DFT results

formula; symmetry; theory; remark; computed VBM–CBM gap [eV]
Tl3B3S10; P-1, no. 2; r2SCAN meta-GGA; -; 2.15
Na4PrEr3S8; R-3m, no. 166; HSE06 hybrid DFT; 4f levels left out; 3.16